DFT results

With r²SCAN, we obtain for Cu on Ge's site in diamond-cubic Ge (Fd-3m) (at the measured lattice, charge -3) an average net Bader charge of 4 germanium atoms at a distance of 2.3 Å from the defect centre of 0.06 e, an average net Bader charge of 3 germanium atoms at a distance of 3.9 Å from the defect centre of -0.01 e and an average net Bader charge of 9 germanium atoms at a distance of 4.0 Å from the defect centre of -0.02 e.